1. Si(001) with an overlayer of SiO₂ (model 2), Si dangling bond (backed by three O) (charge +1; 1.5 Å into the amorphous SiO2 from the interface; nearest its centre are Si at 0.0 Å, O at 1.6 Å and O at 1.6 Å) in a stack: PBEsol on HSE06 geometries (remark: atoms' shifts narrowly missed their lab check; one small model of the interface) change in initial-state Si 2p binding energy caused by the defect at one atom 3.1 Å from its centre 0.47 eV, change in initial-state O 1s binding energy caused by the defect at one atom 3.2 Å from its centre 0.54 eV, change in initial-state Si 2p binding energy caused by the defect at one atom 3.4 Å from its centre 1.19 eV, mean defect-induced chemical shift of the oxygen 1s binding energy (initial state, 2 atoms at 3.5 Å from the defect centre) 0.49 eV, change in initial-state O 1s binding energy caused by the defect at one atom 3.6 Å from its centre 1.04 eV, change in initial-state O 1s binding energy caused by the defect at one atom 3.7 Å from its centre 0.73 eV